According to r²SCAN, MnGa [I4_1/amd, tetragonal] has an imaginary part of the interband dielectric function at 0.5 eV of 29, an imaginary part of the interband dielectric function at 0.75 eV of 25, an imaginary part of the interband dielectric function at 1 eV of 27, an imaginary part of the interband dielectric function at 1.25 eV of 27, an imaginary part of the interband dielectric function at 1.5 eV of 23 and an imaginary part of the interband dielectric function at 2 eV of 23.
At the r2SCAN+rVV10 shifted to the HSE06 gap level, Ba4SiSb4 [P4_2/nmc, tetragonal] shows a theoretical onset energy in excess of the band gap Eg of 0.52 eV, an energy at which direct absorption first reaches 10 per micrometre of 1.50 eV, a direct contribution to the absorption coefficient at 589 nm of 21 per μm and a photovoltaic efficiency limit of a 0.5 μm film from direct optical transitions of 10.9 %.
According to r2SCAN+rVV10, C20H20Cl2N4PtS4 [P-1, triclinic] has a 2p orbital population per N atom (occupied states) of 3.2, a nitrogen 2p band centre (filled states only, valence band top at zero) of -7.06 eV, a 1s orbital population per H atom (occupied states) of 0.6, a hydrogen 1s band centre (filled states only, valence band top at zero) of -6.72 eV, a 5d orbital population per Pt atom (occupied states) of 8.8 and a platinum 5d band centre (filled states only, valence band top at zero) of -2.32 eV.
According to r²SCAN, Y3Sc2Zn3 [Immm] has a resistivity–mean free path product along the worst axis of 21.2 ×10⁻¹⁶ Ω m².
At the r²SCAN level, VNiB3 [Cmcm, orthorhombic] shows an electric field gradient Vzz at V of 1.77 ×10²¹ V/m², a η of the EFG at V of 0.08, a magnitude of e²qQ/h at the V site of 2.22 MHz, a highest pure quadrupole resonance frequency of vanadium of 0.475 MHz, an electric field gradient Vzz at Ni of 3.74 ×10²¹ V/m² and a η of the EFG at Ni of 0.69.
According to r2SCAN+U, TlMg4Mn6O15 [R32, rhombohedral] has an electron DOS mass mde of 6.1 m_e, a conduction band effective density of states Nc at room temperature of 3.8e+20 cm⁻³, an energy of the next same-spin conduction band above the lowest conduction band of 0.27 eV, a separation between the spin-up and spin-down conduction band minima of 1.28 eV, an effective mass of a hole (m*h) of 0.93 m_e and a mh* (DOS) of 2.5 m_e.
At the r²SCAN level, ScPdGa2 [Pnma, orthorhombic] shows a reflectance at 450 nm of 53 %, a reflectance at 550 nm of 56 %, a reflectance at 633 nm of 56 % and a reflectance at 650 nm of 56 %.
At the r²SCAN level, Mn4Pd5Au [C2/m, monoclinic] shows a magnitude of the Mn spin magnetic moment with spin-orbit coupling of 4.15 μ_B.
At the r²SCAN level, Na2Te4O9 [P-1, triclinic] shows a theoretical direct band gap of 3.65 eV and a theoretical Eg (with SOC) of 3.46 eV.
At the r²SCAN level, RuRh2Pt [R-3m, rhombohedral] shows a Re(ε) at 633 nm of -34 and an imaginary dielectric function ε2(633 nm) of 33.
At the r²SCAN level, LaCuGa3 [I4mm, tetragonal] shows an unscreened Drude ħω_p of 4.72 eV, an unscreened plasma energy (minimum over polarisation directions) of 4.03 eV, a lowest volume plasmon energy Ep of 13.57 eV, a plasmonic figure of merit −ε′/ε″ at 633 nm of 0.12, a solar-weighted absorptance of an optically thick sample of 39 % and a daylight transmission at 10 nm thickness of 19 %.
According to r²SCAN, CaPd [Pnma, orthorhombic] has an elastic constant C11 of 64.3 GPa, an elastic constant C12 of 45.9 GPa, an elastic constant C13 of 33.3 GPa, an elastic constant C22 of 79.9 GPa, an elastic constant C23 of 50.6 GPa and an elastic constant C33 of 84.5 GPa.